formula & case & functional & remark & result \\
\hline
amorphous InGaO_x (In/Ga = 1/2) & O atom (of a hydroxyl; neighbours In at 2.16 Å (which has 6 O), In at 2.20 Å (5 O), Ga at 2.26 Å (6 O); H at 0.989 Å; 0.99 Å from the defect) at interstitial H (charge +1; as a hydroxyl; nearest metals Ga at 2.3 Å, In at 2.5 Å, In at 2.5 Å, Ga at 2.7 Å and Ga at 2.9 Å), broadened by 1 eV, energy scale aligned to the experimental peak of ZnO & r²SCAN with a full core hole & not checked against measurements; a learned potential made the glass & peak cross-section of the O K-edge absorption (1st of 2 peaks) 1.33 Mb; peak cross-section of the O K-edge absorption (2nd of 2 peaks) 1.12 Mb \\
non-crystalline In–Ga–Zn oxide with [In]:[Ga]:[Zn] = 2:1:3 & mean spectrum of 8 random O atoms, defect-free, melt-quenched sample 3, broadened by 1 eV, energy scale aligned to the experimental peak of ZnO & r²SCAN with half a core hole & not checked against measurements; a learned potential made the glass & peak cross-section of the O K-edge absorption (1st of 2 peaks) 1.01 Mb; peak cross-section of the O K-edge absorption (2nd of 2 peaks) 0.98 Mb \\
amorphous GaZnO_x (Ga/Zn = 2/1) & O atom (neighbours Ga at 1.83 Å (which has 4 O), Zn at 1.86 Å (4 O), Zn at 1.95 Å (4 O)), defect-free, melt-quenched sample 6, broadened by 1 eV, energy scale aligned to the experimental peak of ZnO & LAK with a full core hole on r²SCAN geometries & not checked against measurements; a learned potential made the glass & peak cross-section of the O K-edge absorption (1st of 3 peaks) 0.76 Mb; peak cross-section of the O K-edge absorption (2nd of 3 peaks) 0.92 Mb; peak cross-section of the O K-edge absorption (3rd of 3 peaks) 0.94 Mb \\
amorphous InGaO_x (In/Ga = 1/5) & O atom (neighbours Ga at 1.88 Å (which has 5 O), In at 2.01 Å (4 O), In at 2.09 Å (6 O)), defect-free, melt-quenched sample 7, broadened by 1 eV, energy scale aligned to the experimental peak of ZnO & r²SCAN with a full core hole & not checked against measurements; a learned potential made the glass & peak cross-section of the O K-edge absorption (1st of 5 peaks) 0.42 Mb; peak cross-section of the O K-edge absorption (2nd of 5 peaks) 0.78 Mb; peak cross-section of the O K-edge absorption (3rd of 5 peaks) 0.86 Mb; peak cross-section of the O K-edge absorption (4th of 5 peaks) 0.69 Mb; peak cross-section of the O K-edge absorption (5th of 5 peaks) 0.47 Mb \\